First-principles data

formula  space group  system  theory  result
YAuBi2  C2/m, no. 12  -  r2SCAN  electronic density of states near the Fermi level (within about 0.4 eV) 0.388 states/eV per atom
TaMo3S4Se4  P1, no. 1  As on the Se site (site 3 of 4), on 1 of 8 sublattice sites  GFN1-xTB (tight binding)  electronic density of states near the Fermi level (within about 0.4 eV) 0.575 states/eV per atom
BaRh3B2  P6/mmm  Ni substituting for Rh, 1 in 18  HSE06  electronic density of states near the Fermi level (within about 0.4 eV) 0.232 states/eV per atom
Ni2Au3CuSn6  P-3m1, no. 164  neutral Sn-site vacancy (site 1 of 3), 36-atom supercell  HISS  electronic density of states near the Fermi level (within about 0.4 eV) 0.312 states/eV per atom
Ta7WC4  Pm  -  PBEsol  electronic density of states near the Fermi level (within about 0.4 eV) 0.317 states/eV per atom
Sc4IrCu2In  R-3m, no. 166  -  SOGGA  electronic density of states near the Fermi level (within about 0.4 eV) 0.657 states/eV per atom
La2ZnAs4  P-4m2, no. 115  -  r2SCAN  electronic density of states near the Fermi level (within about 0.4 eV) 0.237 states/eV per atom
HfZrTa2Ge2  I4mm, no. 107  -  mBEEF  electronic density of states near the Fermi level (within about 0.4 eV) 0.482 states/eV per atom
Cu6NbO8  Fm-3m, no. 225  neutral Cu-site vacancy, 30-atom supercell  PBEsol  electronic density of states near the Fermi level (within about 0.4 eV) 0.408 states/eV per atom
Ti8C3N5  P-1  neutral N-on-C antisite (site 2 of 2), 32-atom cell  HSE06  electronic density of states near the Fermi level (within about 0.4 eV) 0.282 states/eV per atom
Ag5Cu2  I4/mmm, no. 139  neutral Ag self-interstitial, 35-atom supercell  r²SCAN+D3(BJ)-ATM  electronic density of states near the Fermi level (within about 0.4 eV) 0.261 states/eV per atom
Zr4VC2N3  Imm2  -  LDA  electronic density of states near the Fermi level (within about 0.4 eV) 0.406 states/eV per atom
Nb6RhAu  Pm-3, no. 200  Hf on the Nb site, on 1 of 24 sublattice sites  optB88-vdW  electronic density of states near the Fermi level (within about 0.4 eV) 1.007 states/eV per atom
TiCu8  I4/mmm, no. 139  -  LDA  electronic density of states near the Fermi level (within about 0.4 eV) 0.648 states/eV per atom
NbVInC  P-3m1, no. 164  Zr on the Nb site, on 1 of 8 sublattice sites  r²SCAN+rVV10  electronic density of states near the Fermi level (within about 0.4 eV) 0.538 states/eV per atom
CoAuCu4Sn6  C2/m, no. 12  -  PBEsol  electronic density of states near the Fermi level (within about 0.4 eV) 0.406 states/eV per atom; modulus of rigidity (Hill average) 45.72 GPa; Young's modulus E in the Hill approximation 119.3 GPa; polycrystalline Poisson's ratio ν (Hill average) 0.305; longitudinal wave speed cL in a polycrystal 4.224 km/s; transverse sound velocity vt of the polycrystalline aggregate 2.239 km/s
Mo3ZrS6Te2  Imm2, no. 44  -  HSE06+D3(BJ)  electronic density of states near the Fermi level (within about 0.4 eV) 0.289 states/eV per atom
Ca5GaGe2  I4/mcm, no. 140  Si on the Ge site, on 1 of 8 sublattice sites  r²SCAN+SOC  electronic density of states near the Fermi level (within about 0.4 eV) 0.601 states/eV per atom
VPt4Ni3  I4/mmm, no. 139  neutral H at an interstitial site, 32-atom supercell  HISS  electronic density of states near the Fermi level (within about 0.4 eV) 0.288 states/eV per atom; spin polarisation in the vicinity of the Fermi level -12.22 %; largest single-site spin moment (m_max) 1.559 Bohr magnetons
D019 Fe3Ge  P63/mmc  Ru substituting for Ge, 1 in 6  LAK  electronic density of states near the Fermi level (within about 0.4 eV) 0.616 states/eV per atom; spin polarisation in the vicinity of the Fermi level -43.95 %; total spin moment ms of the cell 49.76 Bohr magnetons; largest single-site spin moment (m_max) 2.874 Bohr magnetons
CaCu2O3  Pmmn, no. 59  F on the O site (4-fold site), on 1 of 24 sublattice sites  LDA  electronic density of states near the Fermi level (within about 0.4 eV) 0.303 states/eV per atom
L12 Ni3Fe  -  W on the Ni site, on 1 of 24 sublattice sites  PBEsol  electronic density of states near the Fermi level (within about 0.4 eV) 0.930 states/eV per atom; spin polarisation in the vicinity of the Fermi level -53.42 %; total spin moment ms of the cell 34.74 Bohr magnetons; largest single-site spin moment (m_max) 2.857 Bohr magnetons
luzonite (Cu3AsS4)  -  In on the As site, on 1 of 4 sublattice sites  r²SCAN+rVV10  electronic density of states near the Fermi level (within about 0.4 eV) 0.361 states/eV per atom
La2ScZn3Ga4  C222  -  HSE06  electronic density of states near the Fermi level (within about 0.4 eV) 0.299 states/eV per atom
Hf2TiC3  P-3m1, no. 164  Si on the C site (site 3 of 4), on 1 of 24 sublattice sites  HSE06  electronic density of states near the Fermi level (within about 0.4 eV) 0.118 states/eV per atom
Cu2I3  Cc, no. 9  Hg on the Cu site (site 2 of 2), on 1 of 12 sublattice sites  r²SCAN+SOC  electronic density of states near the Fermi level (within about 0.4 eV) 0.738 states/eV per atom
SrMg2InGe  I4mm, no. 107  neutral Sr-site vacancy, 25-atom supercell  optB88-vdW  electronic density of states near the Fermi level (within about 0.4 eV) 0.289 states/eV per atom
L1₁-ordered PtCu  -  -  r²SCAN+SOC  electronic density of states near the Fermi level (within about 0.4 eV) 0.502 states/eV per atom
Y2Rh3GaGe4  P-4m2, no. 115  Cd on the Ga site, on 1 of 4 sublattice sites  HISS  electronic density of states near the Fermi level (within about 0.4 eV) 0.336 states/eV per atom
Pt2Cu5Ge  Pbam  -  r²SCAN+rVV10+SOC  electronic density of states near the Fermi level (within about 0.4 eV) 0.330 states/eV per atom
D024 TiPd3  P63/mmc  Na substituting for Ti (site 2 of 2), 1 in 12  HISS  electronic density of states near the Fermi level (within about 0.4 eV) 0.136 states/eV per atom
TiWCo8Al2  P3m1, no. 156  neutral Co antisite on the Al site (next to 3 Al, 12 Co and 1 Ti), 36-atom supercell  BEEF-vdW  electronic density of states near the Fermi level (within about 0.4 eV) 1.348 states/eV per atom; spin polarisation in the vicinity of the Fermi level -29.30 %; total spin moment ms of the cell 27.21 Bohr magnetons; largest single-site spin moment (m_max) 1.591 Bohr magnetons